cubic diamond (carbon), complex of a substitutional O dopant and a vacancy, charge +1, spin 1/2, about Cs symmetry, nucleus: C with 3 C at 1.49 to 1.51 Å, with the most spin, mean of 2 alike by DD-PBE0 on HSE06 geometries (remark: may be spin-contaminated) => isotropic ¹³C hyperfine coupling constant 189 MHz, axial component b of the carbon-13 hyperfine tensor (A∥ = a + 2b) 59.3 MHz, net spin within the atom's Voronoi cell 0.561 electrons
Ti36Si24C40 with an amorphous structure, melt-quenched, atoms at rest by LDA + Kubo-Greenwood on PBEsol geometries (remark: the same calculation in r2SCAN missed its lab check on glasses; glasses richer in Si come out far too low; some light atoms bonded to each other; not fully relaxed; a learned potential made the glass) => ρ_res 230 μΩ cm
bare Mo(110), band of the Al-O stretch of O bonded to Al, C and two Mo (mixed with the skeletal bend at O bonded to Al, C and two Mo; skeletal bend at Mo bonded to Al, 10 Mo and O; the higher in wavenumber of 2 such; one mode per cell) at the reacting site after the step AlMe2(OiPr) → AlMe(OiPr)* + Me*, 1.1 nm² cell by r2SCAN+rVV10 (remark: not checked against measurements; the product may have lower forms) => integrated IR absorption intensity per cell, polarised along the surface normal 0.4 km/mol
amorphous In-Ga-Zn oxide (In:Ga:Zn = 2:1:3), O atom (bonded to 1 In and 2 Ga; 3.38 Å from the defect) at an O vacancy holding one H (charge +1; as H on metal; the missing O was bonded to 3 In and 1 Zn; nearest metals In at 2.0 Å, In at 2.1 Å, Zn at 2.5 Å, In at 2.6 Å and Zn at 3.2 Å) by HSE06 on r2SCAN geometries (remark: such values missed their lab check; a learned potential made the glass) => ¹⁷O QCC (C_Q) 5.22 MHz
fluorinated monoclinic ZrO2(-111), with 18.0 F per nm², etch step HCl(g) → Cl (on 1 Zr) + H (on 1 O), with the surface's Zr-F, Zr-F and Zr-F formed, and F-Zr, Zr-F and Zr-F parted (HCl splitting its H-Cl bond, starting over Zr and O), 1.33 nm² cell by HSE06-D3(BJ)//r2SCAN+rVV10 (remark: not checked against measurements; a higher saddle may lie on the way; the saddle covers only a later part of the step; the surface is metastable, as it has a lower form) => forward barrier from the adsorbed state 0.95 eV, transition-state energy minus the sum of the isolated reactant energies 0.56 eV, overall activation energy (maximum energy increase from any state to any subsequent state) 0.95 eV
gas-phase DEA reaction SiH(NiPr2) + e⁻ → Si(NiPr2)⁻ + H by CCSD(T)//ωB97X-D3(BJ) (remark: not checked against measurements; a ground state's spin is unsure) => thermochemical threshold at 0 K 3.09 eV
unsupported 6-cation-layer Hf0.5Zr0.5O2 (101) slab cleaved from the tetragonal P42/nmc phase, indexed on a 3.6 × 3.6 × 5.2 Å cell, Hf and Zr in alternate planes, with 2 H2O taken up on each face, doped with 1 Ti for Hf per 45 Å² cell, dopants in the middle layers by PBEsol on r2SCAN+rVV10 geometries (remark: not checked against measurements; the doped film is only metastable; sensitive to the arrangement of H; its sign can depend on which middle layer the dopants took) => doping-induced change in the work function difference between faces (initially higher vacuum-level face minus initially lower) -0.02 eV
orthorhombic titanium disilicide (TiSi2) [Cmcm], vacancy-assisted La migration, on Si's site, paired with a vacancy of Si, axes a < c < b by PBEsol on r2SCAN geometries (remark: the same calculation in r2SCAN missed its lab check) => activation energy of diffusion at a fixed vacancy concentration 0.04 eV